Within r2SCAN+rVV10, the band of the scissor of SiH2 bonded to Cl and O (one mode per cell) at the reacting site after the step O-SiMe3* + SiH2Cl2 → O-SiH2Cl* + SiMe3Cl (earlier: SiMe3(NMe2) binds at O-H and loses NMe2 as HNMe2) on α-cristobalite SiO2(101) with 4.9 single silanols per nm² (1.6 nm² cell) (remark: not checked against measurements; the product may have lower forms) is found to have an infrared band strength per cell for out-of-plane polarisation of 47 km/mol.